DFT results

PBEsol gives ordered RuGe0.5Si0.5 [No. 123] (+2% biaxial strain parallel to (110), zero out-of-plane strain) an average DOS within approximately ±0.2 eV of the Fermi level of 0.184 states/eV per atom, an E_strain of 17.08 meV/atom and an avg. in-plane stress (+ = tension) of 10.14 GPa.